DFT results

| Formula | Space group | Case | Theory | Volume [Å³/atom] |
|---|---|---|---|---|
| Hf₁₂Zn₁₂N₄Cl | No. 160 | NSP calculation | r2SCAN | 15 |
| Ni₃IrGe₂ | No. 26 | - | r2SCAN | 12 |